We ran HSE06 on r2SCAN geometries on an O atom (bonded to 3 Ga; 3.93 Å from the defect) at interstitial H (charge -1; as H on metal; nearest metals Zn at 1.7 Å, Zn at 1.8 Å, Ga at 3.3 Å, In at 3.5 Å and In at 3.6 Å) in InGaZnO4 in a low-density amorphous state at 5.24 g/cm³ (remark: such values missed their lab check; a learned potential made the glass; usually not the lowest form at this charge; includes a lasting rearrangement of the glass) and found that its ¹⁷O C_Q is 5.38 MHz.
When an O atom (bonded to 3 In at 2.12 to 2.17 Å) in am-In2O3 (defect-free, quenched sample 3) is calculated with LAK on r2SCAN geometries (remark: such values missed their lab check; a learned potential made the glass), the ¹⁷O C_Q is 3.74 MHz.
When an O atom (bonded to 2 Ga and 1 Zn; 2.52 Å from the defect) at an O vacancy holding one H (charge -1; as H on metal; the missing O was bonded to 1 In and 2 Ga; nearest metals Ga at 1.5 Å, Ga at 1.7 Å, In at 2.7 Å, Zn at 3.1 Å and In at 3.5 Å) in amorphous 1:3:2 indium-gallium-zinc oxide is calculated with LAK on r2SCAN geometries (remark: such values missed their lab check; a learned potential made the glass; metals trap two of the electrons, and in HSE06 such forms are almost never as stable as charge +1), the ¹⁷O C_Q is 4.99 MHz.
When an O atom (bonded to 1 Ga and 2 Zn; 3.04 Å from the defect) at an O vacancy (charge +2; the missing O was bonded to 3 In and 1 Ga; nearest metals Ga at 2.2 Å, In at 2.3 Å, In at 2.4 Å, In at 2.5 Å and Zn at 3.2 Å) in amorphous 3:1:2 indium-gallium-zinc oxide is calculated with DFT (r2SCAN) (remark: such values missed their lab check; a learned potential made the glass), the ¹⁷O C_Q is 5.01 MHz and the ηQ is 0.15.
We ran HSE06 on r2SCAN geometries on an O atom (bonded to 1 In, 1 Ga and 1 Zn; 1.79 Å from the defect) at interstitial H (charge -1; as a hydroxyl; nearest metals Zn at 2.4 Å, In at 2.7 Å, In at 2.8 Å, Ga at 2.9 Å and In at 3.1 Å) in amorphous 2:2:1 indium-gallium-zinc oxide (remark: such values missed their lab check; a learned potential made the glass; metals trap two of the electrons, and in HSE06 such forms are almost never as stable as charge +1) and found that its ¹⁷O C_Q is 4.09 MHz.
We ran HSE06 on r2SCAN geometries on an O atom (bonded to 1 Ga and 3 Zn; 3.35 Å from the defect) at an O vacancy holding one H (charge +1; as H on metal; the missing O was bonded to 1 In and 2 Zn; nearest metals Zn at 1.8 Å, In at 2.0 Å, Zn at 2.8 Å, Zn at 2.9 Å and Zn at 3.0 Å) in amorphous In-Ga-Zn oxide (In:Ga:Zn = 1:1:2) (remark: such values missed their lab check; a learned potential made the glass) and found that its ¹⁷O C_Q is 3.19 MHz.
We ran HSE06 on r2SCAN geometries on an O atom (bonded to 1 In and 2 Zn; 3.72 Å from the defect) at an O vacancy (charge +2; the missing O was bonded to 2 In and 1 Ga; nearest metals In at 2.2 Å, Ga at 2.5 Å, Zn at 3.2 Å, Zn at 3.3 Å and In at 3.3 Å) in amorphous 5:1:6 indium-gallium-zinc oxide (remark: such values missed their lab check; a learned potential made the glass; includes a lasting rearrangement of the glass) and found that its ¹⁷O C_Q is 4.62 MHz.
When an O atom (bonded to 3 In and 1 Ga; 3.83 Å from the defect) at an O vacancy holding two H (charge +2; as one H on metal and a hydroxyl; the missing O was bonded to 4 In; nearest metals In at 2.1 Å, In at 2.3 Å, In at 2.6 Å, In at 2.6 Å and In at 3.3 Å) in amorphous 4:2:3 indium-gallium-zinc oxide is calculated with DFT (r2SCAN) (remark: such values missed their lab check; a learned potential made the glass), the ¹⁷O C_Q is -2.43 MHz and the ηQ is 0.82.
We ran HSE06 on r2SCAN geometries on an O atom (bonded to 4 In; 2.37 Å from the defect) at an O vacancy holding one H (charge +1; as H on metal; the missing O was bonded to 2 In and 1 Zn; nearest metals In at 1.8 Å, Zn at 1.9 Å, In at 2.1 Å, In at 3.3 Å and Zn at 3.4 Å) in amorphous 3:1:1 indium-gallium-zinc oxide (remark: such values missed their lab check; a learned potential made the glass; includes a lasting rearrangement of the glass) and found that its ¹⁷O C_Q is 1.85 MHz.
When an O atom (bonded to 3 Ga; 3.45 Å from the defect) at interstitial H (charge -1; as a hydroxyl; nearest metals Ga at 2.4 Å, Ga at 2.5 Å, Ga at 2.5 Å, Ga at 2.6 Å and Ga at 2.7 Å) in amorphous Ga2O3 is calculated with LAK on r2SCAN geometries (remark: such values missed their lab check; a learned potential made the glass; metals trap two of the electrons, and in HSE06 such forms are almost never as stable as charge +1; includes a lasting rearrangement of the glass), the ¹⁷O C_Q is -3.70 MHz.
When an O atom (bonded to 2 In and 1 Ga at 1.90 to 2.14 Å) in amorphous indium gallium oxide with an atomic In:Ga ratio of 1:1 (defect-free, quenched sample 2) is calculated with DFT (r2SCAN) (remark: such values missed their lab check; a learned potential made the glass), the ¹⁷O C_Q is 6.07 MHz and the ηQ is 0.22.
We ran LAK on r2SCAN geometries on an O atom (bonded to 2 In and 1 Zn; to 3 In and 1 Zn without the defect; 3.30 Å from the defect) at an O vacancy (charge +2; the missing O was bonded to 3 In and 1 Zn; nearest metals Zn at 2.1 Å, In at 2.5 Å, In at 2.8 Å, In at 2.9 Å and Zn at 3.2 Å) in amorphous 5:1:3 indium-gallium-zinc oxide (remark: such values missed their lab check; a learned potential made the glass; includes a lasting rearrangement of the glass) and found that its ¹⁷O C_Q is 4.48 MHz.
When an O atom (bonded to 3 Ga; 2.95 Å from the defect) at interstitial H (charge -1; as H on metal; nearest metals Ga at 1.5 Å, Ga at 2.5 Å, In at 2.5 Å, Ga at 3.0 Å and Ga at 3.2 Å) in amorphous indium gallium oxide with an atomic In:Ga ratio of 1:5 is calculated with HSE06 on r2SCAN geometries (remark: such values missed their lab check; a learned potential made the glass; usually not the lowest form at this charge; includes a lasting rearrangement of the glass), the ¹⁷O C_Q is 5.74 MHz.
We ran DFT (r2SCAN) on an O atom (bonded to 3 In and 1 Ga; 2.64 Å from the defect) at an O vacancy holding one H (charge -1; as H on metal; the missing O was bonded to 1 In and 2 Ga; nearest metals Ga at 1.8 Å, In at 2.1 Å, Ga at 2.7 Å, In at 3.2 Å and Zn at 3.3 Å) in amorphous 2:1:1 indium-gallium-zinc oxide (remark: such values missed their lab check; a learned potential made the glass; it may ionize in a larger cell; metals trap two of the electrons, and in HSE06 such forms are almost never as stable as charge +1; includes a lasting rearrangement of the glass) and found that its ¹⁷O C_Q is -2.16 MHz and its ηQ is 0.87.
We ran DFT (r2SCAN) on an O atom (bonded to 1 In and 3 Zn; to 2 In and 3 Zn without the defect; 3.92 Å from the defect) at interstitial H (charge +1; as a hydroxyl; nearest metals Zn at 2.4 Å, Zn at 2.5 Å, Zn at 2.6 Å, Zn at 2.6 Å and Zn at 2.7 Å) in amorphous indium zinc oxide with an atomic In:Zn ratio of 1:5 (remark: such values missed their lab check; a learned potential made the glass; includes a lasting rearrangement of the glass) and found that its ¹⁷O C_Q is 2.25 MHz and its ηQ is 0.67.
We ran DFT (r2SCAN) on an O atom (bonded to 3 Ga and 1 Zn; to 2 Ga and 1 Zn without the defect; 3.69 Å from the defect) at an O vacancy (charge +2; the missing O was bonded to 2 Ga and 2 Zn; nearest metals Ga at 2.5 Å, Zn at 2.6 Å, Zn at 3.0 Å, Ga at 3.1 Å and Zn at 3.1 Å) in amorphous gallium zinc oxide with an atomic Ga:Zn ratio of 1:1 (remark: such values missed their lab check; a learned potential made the glass) and found that its ¹⁷O C_Q is -4.35 MHz and its ηQ is 0.27.